First-principles data

Formula & Space group & experimental value & Theory & Result \\
\hline
Cs₂UI₄F₂ & No. 12 & - & r2SCAN+U & net magnetization 0.060 T \\
Ba4SbP2 & I-42d & - & r2SCAN+rVV10 & net magnetization 0.026 T; spin polarization at E_F -34 % \\
Sc₂CoRu₃ & No. 166 & - & r2SCAN meta-GGA & net magnetization 0.12 T; spin polarization at E_F -26 % \\
K₇SrGd₂B₁₅O₃₀ & No. 155 & - & r2SCAN meta-GGA & net magnetization 0.21 T \\
Cs₆TaP₄ & No. 186 & - & r2SCAN+rVV10 & net magnetization 0.024 T; spin polarization at E_F -78 % \\
Sc5Ni2Bi & I4/mcm & - & r2SCAN meta-GGA & net magnetization 0.079 T; spin polarization at E_F 27 % \\
Ru2FeSn & Fm-3m & saturation moment per atom 0.825 μB (Heusler, 77 K, in a field of 7 kOe) & r2SCAN meta-GGA & net magnetization 0.86 T; spin polarization at E_F 8 % \\
V₃OF₁₁ & No. 2 & - & r2SCAN+U+rVV10 & net magnetization 0.064 T \\